First-principles data

the reaction Ti(cyclo[CCHCHCHCHCH])(C6H6)* → Ti(C6H6)* + cyclo[CCHCHCHCHCH]* on Si/Ti-terminated C54-TiSi2(131) (axes a < b < c) by rev-vdW-DF2 → Ti-C distance in the transition state (breaking bond) 3.13 Å, magnitude of the transition state's imaginary frequency (rigid slab) 114 cm-1, net Bader charge on the adsorbate in the transition state -0.20 e, zero-point correction to the forward barrier -0.03 eV